{"compound": "h-boron nitride", "system": "B_N–N_B, at the measured lattice, charge +1, spin 1/2, about Cs symmetry, nucleus: B with 3 N at 1.37 to 1.45 Å, 1.45 Å from the atom with the most spin", "method": "HSE", "remark": "in a test radical the isotropic part was over 25% off the all-electron value", "isotropic ¹¹B hyperfine coupling constant [MHz]": -9.40, "b(¹¹B) (A∥ = a + 2b) [MHz]": -1.61}